Computed values

PET-MAD, harmonic (on a structure that the potential relaxed and DFT didn't) gives CsPaSe3 in Pm-3m (element: Cs) a root-mean-square displacement of Cs along one axis at 298 K by a learned potential of 0.127 Å.